DFT results

Q: What does TASK give for KNa4Cl5 [C2/m]?
A: The calculated excess of the least direct gap over the band gap in TASK is 0.00 eV.

Task: estimate the TASK result for HfGe2O6 [C2/c].
Answer: calculated excess of the least direct gap over the band gap in TASK 0.03 eV